Calculated properties

[r²SCAN] Rh (Fm-3m), interstitial O, under 1 bar of O2, if no compound forms (remark: this method missed its lab check on heats of solution): log₁₀ solubility of O (O/host atomic ratio) at 100 °C = -19.2, log₁₀ solubility of O (O/host atomic ratio) at 400 °C = -12.7, log₁₀ solubility of O (O/host atomic ratio) at 800 °C = -9.7
[PBEsol on rescaled r²SCAN geometries] cubic ScAl3 (Pm-3m, No. 221), O at an interstitial site, under 1 bar each of H2O and H2, if no compound forms (remark: not checked against measurements; beyond the dilute limit, so only a formal value): log₁₀ solubility of O (O/host atomic ratio) at 100 °C = 4.0, log₁₀ solubility of O (O/host atomic ratio) at 400 °C = 1.4, log₁₀ solubility of O (O/host atomic ratio) at 800 °C = 0.3
[r²SCAN] orthorhombic TiSi2 (Fddd, No. 70), O at an interstitial site, under 1 bar each of H2O and H2, if no compound forms (remark: not checked against measurements): log₁₀ solubility of O (O/host atomic ratio) at 100 °C = -19.0, log₁₀ solubility of O (O/host atomic ratio) at 400 °C = -11.4, log₁₀ solubility of O (O/host atomic ratio) at 800 °C = -7.7
[RPBE on rescaled r²SCAN geometries] cubic Al (Fm-3m, No. 225), O at an interstitial site, under 1 bar each of H2O and H2, if no compound forms (remark: the same calculation in r2SCAN missed its lab check on heats of solution; beyond the dilute limit, so only a formal value): log₁₀ solubility of O (O/host atomic ratio) at 100 °C = 8.2, log₁₀ solubility of O (O/host atomic ratio) at 400 °C = 3.7, log₁₀ solubility of O (O/host atomic ratio) at 800 °C = 1.8
[PBEsol on rescaled r²SCAN geometries] cubic Mo (Im-3m, No. 229), O trapped at a vacancy, vacancies in equilibrium, under 1 bar of O2, if no compound forms (remark: not checked against measurements): log₁₀ solubility of O (O/host atomic ratio) at 100 °C = -4.1, log₁₀ solubility of O (O/host atomic ratio) at 400 °C = -4.0, log₁₀ solubility of O (O/host atomic ratio) at 800 °C = -3.8
[r²SCAN] cubic Pd (Fm-3m, No. 225), O trapped at a vacancy, vacancies in equilibrium, under 1 bar each of H2O and H2, if no compound forms (remark: not checked against measurements; run without spin, though r2SCAN would give the crystal moments): log₁₀ solubility of O (O/host atomic ratio) at 100 °C = -45.2, log₁₀ solubility of O (O/host atomic ratio) at 400 °C = -25.5, log₁₀ solubility of O (O/host atomic ratio) at 800 °C = -16.2
[r²SCAN] hexagonal Hf (P63/mmc, No. 194), O at an interstitial site, under 1 bar of O2, if no compound forms (remark: this method missed its lab check on heats of solution; beyond the dilute limit, so only a formal value): log₁₀ solubility of O (O/host atomic ratio) at 100 °C = 76.2, log₁₀ solubility of O (O/host atomic ratio) at 400 °C = 40.2, log₁₀ solubility of O (O/host atomic ratio) at 800 °C = 23.6
[r²SCAN] hexagonal TaN (P-62m, No. 189), O at an interstitial site, under 1 bar each of H2O and H2, if no compound forms (remark: not checked against measurements): log₁₀ solubility of O (O/host atomic ratio) at 100 °C = -2.4, log₁₀ solubility of O (O/host atomic ratio) at 400 °C = -2.6, log₁₀ solubility of O (O/host atomic ratio) at 800 °C = -2.5
[r²SCAN] cubic Ir (Fm-3m, No. 225), O trapped at a vacancy, vacancies in equilibrium, under 1 bar each of H2O and H2, if no compound forms (remark: not checked against measurements): log₁₀ solubility of O (O/host atomic ratio) at 100 °C = -57.7, log₁₀ solubility of O (O/host atomic ratio) at 400 °C = -32.6, log₁₀ solubility of O (O/host atomic ratio) at 800 °C = -20.8